## Sc4WRu5 in P4/mmm, (110) surface, 4.4 Å film
HISS results
calculated band gap: 0.0 eV

## FePdSb4 in P21/c, (001) surface, 6.4 Å film
HSE06 results
calculated band gap: 0.0 eV

## AuAg4Zn4 in I4/mmm, (110) surface, 6.2 Å film
r2SCAN results
calculated band gap: 0.0 eV

## Rb2CdF2Cl2 in I4/mmm, (100) surface, 6.9 Å film
r2SCAN+D3(BJ)-ATM results
calculated band gap: 4.3 eV

## Heusler TbPd2Sn
HSE06 results
calculated band gap: 0.0 eV

## Tl2HgSiTe4 in I-42m, (001) surface, 10.5 Å film
HSE06 results
calculated band gap: 0.0 eV

## InGa2P2Sb in Cm, (010) surface, 8.2 Å film
HSE06 results
calculated band gap: 1.7 eV

## CaP3 in C2/m, (110) surface, 10.6 Å film
LDA results
calculated band gap: 0.0 eV

## Ca2Nb2O7 in C2/m, (110) surface, 5.5 Å film
sX-LDA results
calculated band gap: 5.2 eV
measured: bulk Ca2Nb2O7 (phase not stated): band gap = 4.3 eV (powder)

## Y5CuGa4 in P4/mmm, (101) surface, 10.2 Å film
r2SCAN+SOC results
calculated band gap: 0.0 eV

## Ba2GeO2S2 in P21/m, (010) surface, 9.2 Å film
r2SCAN results
calculated band gap: 3.5 eV

## SrAgAl3Ga3 in P4mm
HSE12s results
calculated band gap: 0.0 eV